First-principles data

According to ωB97X-D3(BJ), the gas-phase ligand exchange Al(CH3)2Cl + SiH2Cl2 → AlH(CH3)Cl + SiHCl2CH3 has a reaction entropy ΔSr (298 K, 1 bar) of 0.5 J/(mol K) and a ΔZPVE from reactants to products of -0.4 kJ/mol.

According to ωB97X-D3(BJ), the bimolecular gas-phase exchange Ir(CH2CHCH2)(CO)3 + BH3 → IrH(CO)3 + BH2CH2CHCH2 has a reaction entropy ΔSr (298 K, 1 bar) of 46.9 J/(mol K) and a ΔZPVE from reactants to products of 3.4 kJ/mol.

At the ωB97X-D3(BJ) level, the bimolecular gas-phase exchange TiF4 + BH3 → TiHF3 + BH2F shows a reaction entropy ΔSr (298 K, 1 bar) of 26.8 J/(mol K) and a ΔZPVE from reactants to products of 1.0 kJ/mol.

At the ωB97X-D3(BJ) level, the insertion In(CH3)3(g) + SiF2(g) → In(SiF2CH3)(CH3)2(g) shows a reaction entropy ΔSr (298 K, 1 bar) of -157.8 J/(mol K) and a ΔZPVE from reactants to products of 9.9 kJ/mol.

At the ωB97X-D3(BJ) level, the gas-phase reaction Al(CH3CH(CH3)O)(CH3)2 + cyclo[OSiH2OSiH2] → Al(OSiH2OSiH2CH3)(CH3CH(CH3)O)(CH3) (second reactant: a molecular model of a siloxane ring of two Si; surface modeled: silica) (remark: the new group bends back onto the metal, which a surface may not allow) shows a reaction entropy ΔSr (298 K, 1 bar) of -181.2 J/(mol K) and a ΔZPVE from reactants to products of 9.2 kJ/mol.

At the ωB97X-D3(BJ) level, the gas-phase reaction CH3CH2OH + Si(O)(OSiH3)3 → CH3CHOH + Si(OH)(OSiH3)3 (second reactant: a molecular model of a non-bridging oxygen, which is an Si-O radical; surface modeled: silica) shows a reaction entropy ΔSr (298 K, 1 bar) of 3.1 J/(mol K) and a ΔZPVE from reactants to products of -5.9 kJ/mol.

At the ωB97X-D3(BJ) level, the gas-phase reaction C6H5NH2 + Si(OCH3)(OSiH3)3 → CH3OH + Si(OSiH3)3(NHC6H5) (second reactant: a molecular model of a methoxy group; surface modeled: silica) shows a reaction entropy ΔSr (298 K, 1 bar) of -32.0 J/(mol K) and a ΔZPVE from reactants to products of -1.0 kJ/mol.

According to ωB97X-D3(BJ), the gas-phase ligand exchange Ir(acac)(cod) + SiH2Cl2 → Ir(cod)Cl + SiH2ClOC(CH3)(CHC(CH3)(O)) (acac: acetylacetonate, cod: 1,5-cyclooctadiene) has a reaction entropy ΔSr (298 K, 1 bar) of 33.4 J/(mol K) and a ΔZPVE from reactants to products of 0.3 kJ/mol.

According to ωB97X-D3(BJ), the bimolecular gas-phase exchange MoOCl3 + AlH3 → MoH(O)Cl2 + AlH2Cl has a reaction entropy ΔSr (298 K, 1 bar) of 12.5 J/(mol K) and a ΔZPVE from reactants to products of 5.1 kJ/mol.

At the ωB97X-D3(BJ) level, SiH2I2 + Si2H6 → SiH3SiHI2 + SiH4 (silylation, gas phase) shows a reaction entropy ΔSr (298 K, 1 bar) of -6.3 J/(mol K) and a ΔZPVE from reactants to products of -2.0 kJ/mol.

At the ωB97X-D3(BJ) level, the gas-phase silylation SiH(CH3)3 + Si2H6 → CH3Si(CH3)2SiH3 + SiH4 shows a reaction entropy ΔSr (298 K, 1 bar) of -8.9 J/(mol K) and a ΔZPVE from reactants to products of -2.7 kJ/mol.

At the ωB97X-D3(BJ) level, the gas-phase reaction MoF6 + Si(NH2)(OSiH3)3 → Mo(NHSi(OSiH3)3)F5 + HF (second reactant: a molecular model of an amino group on oxide; surface modeled: silicon oxynitride) shows a reaction entropy ΔSr (298 K, 1 bar) of -34.9 J/(mol K) and a ΔZPVE from reactants to products of -4.7 kJ/mol.

According to ωB97X-D3(BJ), the gas-phase ligand exchange InCp + Al(CH3)3 → In(CH3) + Al(CH3)2Cp has a reaction entropy ΔSr (298 K, 1 bar) of 7.4 J/(mol K) and a ΔZPVE from reactants to products of -0.3 kJ/mol.

At the ωB97X-D3(BJ) level, the gas-phase reaction Si(CH3)3(OCH3) + Si(OH)3(Si(OH)3) → Si(CH3)3(Si(OH)3) + Si(OH)3(OCH3) (second reactant: a molecular model of an oxygen vacancy, which is an Si-Si bond; surface modeled: silica) shows a reaction entropy ΔSr (298 K, 1 bar) of 18.1 J/(mol K) and a ΔZPVE from reactants to products of 0.0 kJ/mol.

At the ωB97X-D3(BJ) level, the gas-phase reaction Al(CH3CH(CH3)O)(CH3)2 + B(OH)(OSiH3)2 → Al(OB(OSiH3)2)(CH3)2 + CH3CH(CH3)OH (second reactant: a molecular model of boron's hydroxyl; surface modeled: silica) (remark: the pair has a much lower bound form, so the molecule may stay on the site instead; the new group bends back onto the metal, which a surface may not allow) shows a reaction entropy ΔSr (298 K, 1 bar) of -18.1 J/(mol K) and a ΔZPVE from reactants to products of 1.2 kJ/mol.

At the ωB97X-D3(BJ) level, the gas-phase reaction TiCl4 + HCOOH → Ti(HCOO)Cl3 + HCl shows a reaction entropy ΔSr (298 K, 1 bar) of -9.0 J/(mol K) and a ΔZPVE from reactants to products of -11.8 kJ/mol.

According to ωB97X-D3(BJ), the gas-phase reaction MoCl4 + N2H4 → Mo(NH2NH)Cl3 + HCl has a reaction entropy ΔSr (298 K, 1 bar) of -6.4 J/(mol K) and a ΔZPVE from reactants to products of -11.1 kJ/mol.

According to ωB97X-D3(BJ), the vapor-phase abstraction reaction of BCl3 with hydrogen atoms producing BCl2 and HCl has a reaction entropy ΔSr (298 K, 1 bar) of 53.0 J/(mol K) and a ΔZPVE from reactants to products of 9.4 kJ/mol.

At the ωB97X-D3(BJ) level, the gas-phase reaction HfCp2Cl2 + cyclo[OSiH2OSiH2OSiH2] → Hf(OSiH2OSiH2OSiH2Cl)Cp2Cl (second reactant: a molecular model of a siloxane ring of three Si; surface modeled: silica) shows a reaction entropy ΔSr (298 K, 1 bar) of -153.5 J/(mol K) and a ΔZPVE from reactants to products of 0.1 kJ/mol.

According to ωB97X-D3(BJ), the gas-phase silylation Al(CH3CH(CH3)O)(CH3)2 + SiH4 → Al(SiH3)(CH3)2 + CH3CH(CH3)OH has a reaction entropy ΔSr (298 K, 1 bar) of 38.1 J/(mol K) and a ΔZPVE from reactants to products of 5.6 kJ/mol.

At the ωB97X-D3(BJ) level, the gas-phase reaction RuO4 + SiH(OSiH3)3 → RuH(O)3(OSi(OSiH3)3) (second reactant: a molecular model of a hydride; surface modeled: silica) (remark: a species has a lower, rearranged form) shows a reaction entropy ΔSr (298 K, 1 bar) of -151.0 J/(mol K) and a ΔZPVE from reactants to products of 3.1 kJ/mol.

According to ωB97X-D3(BJ), the gas-phase reaction RuO4 + Si(OOH)(OSiH3)3 → RuO3(OOSi(OSiH3)3)(OH) (second reactant: a molecular model of a hydroperoxide; surface modeled: silica) (remark: a species has a lower, rearranged form) has a reaction entropy ΔSr (298 K, 1 bar) of -188.6 J/(mol K) and a ΔZPVE from reactants to products of 5.8 kJ/mol.

At the ωB97X-D3(BJ) level, the bimolecular gas-phase exchange InCl3 + AlI3 → InCl2I + AlClI2 shows a reaction entropy ΔSr (298 K, 1 bar) of 18.5 J/(mol K) and a ΔZPVE from reactants to products of 0.3 kJ/mol.

At the ωB97X-D3(BJ) level, the gas-phase oxidative addition Rh(acac)(CO) + CH3CH2I → Rh(C2H5)(acac)I(CO) (acac: acetylacetonate) shows a reaction entropy ΔSr (298 K, 1 bar) of -184.4 J/(mol K) and a ΔZPVE from reactants to products of 5.1 kJ/mol.